Ta₂Co₃Sn, (101̄0) thin film, with a thickness of about 13 Å, orientation given in the ordered crystal's own axes / DFT-HSE06 / work function Φ: 4.57 eV
HfAu₄Ga, (100) thin film, ~7 Å thick ({110} of the parent tetragonal lattice) / DFT-HSE06 / work function Φ: 4.78 eV
VCo₄Ga₃ [I4/mmm, No. 139], (100) facet, film 6.0 angstroms in thickness / DFT-r2SCAN (remark: doubtful) / work function Φ: 4.78 eV
Fe2Pd6Ag [C2/m], (001) surface, 7.6 Å film / DFT-r2SCAN / work function Φ: 4.27 eV
Sc₂AgGa₂ [P4/mbm, No. 127], (100) facet, film 6.7 angstroms in thickness / optB88-vdW / work function Φ: 3.33 eV
Rh2Ni3 [R-3m], (0001) surface, 10.3 Å film / DFT-HSE06 / work function Φ: 4.28 eV
Zr₄CuGa [P4/mcc, No. 124], (101) facet, film 8.1 angstroms in thickness / DFT-r2SCAN / work function Φ: 3.52 eV
Au₂CuSn₃ [Cmcm, No. 63], (010) facet, film 11.2 angstroms in thickness / DFT-HSE06 (remark: doubtful) / work function Φ: 4.36 eV